DFT results

| crystal | symmetry | observed | theory | mean nearest-neighbour (NN) spacing [Å] | cell parameter a [Å] | average distance from the In site to its 4 nearest neighbors [Å] |
|---|---|---|---|---|---|---|
| AuIn2 | Fm-3m | a = 6.51 Å (CaF2 type) | DFT (PBEsol) | 2.829 | 6.532 | 2.829 |